DFT results

formula; space group; method; result
tetragonal RuCsSiO5; P4/nmm, No. 129; r2SCAN meta-GGA; volume per atom 19.2 Å³ per atom
tetragonal CaCs2Br4; I4/mmm, No. 139; HSE06 hybrid DFT; theoretical smallest valence-to-conduction band separation at the same k-point 5.73 eV